Calculations on MgPd₅Si₂ in Immm, #71 with r²SCAN yield a color coordinate L* of 80, a CIELAB red-green coordinate a* of -1, a CIE 1976 b* coordinate of 0.00 and a CIELAB chroma C* of 1.
Calculations on ScCu₃Ge₂ in C2/m, #12 with r²SCAN yield a color coordinate L* of 78, a CIELAB red-green coordinate a* of 1, a CIE 1976 b* coordinate of 1 and a CIELAB chroma C* of 2.
Calculations on SrCu₂Zn₄ in I4/mmm, #139 with r²SCAN yield a color coordinate L* of 78, a CIELAB red-green coordinate a* of 2, a CIE 1976 b* coordinate of 1 and a CIELAB chroma C* of 2.
Calculations on Pd₄CuAgAu₂ in P4/mmm, #123 with r²SCAN yield a color coordinate L* of 81, a CIELAB red-green coordinate a* of 1, a CIE 1976 b* coordinate of 7 and a CIELAB chroma C* of 7.
Calculations on Y₆ZnSe₂S₃ in C2/m, #12 with r²SCAN yield a color coordinate L* of 72, a CIELAB red-green coordinate a* of -2, a CIE 1976 b* coordinate of 13 and a CIELAB chroma C* of 13.
Calculations on Ba2RhInN in P4/mmm with r2SCAN+rVV10 yield a color coordinate L* of 77, a CIELAB red-green coordinate a* of 1, a CIE 1976 b* coordinate of 4 and a CIELAB chroma C* of 4.
With r²SCAN, we obtain for Sr₂Ir₂AlSi in P4mm, #99 a color coordinate L* of 73, a CIELAB red-green coordinate a* of 1, a CIE 1976 b* coordinate of 12 and a CIELAB chroma C* of 12.
Calculations on Ba₂MgAg₃Ga₄ in P4̄m2, #115 with r²SCAN yield a color coordinate L* of 84, a CIELAB red-green coordinate a* of -4, a CIE 1976 b* coordinate of 13 and a CIELAB chroma C* of 14.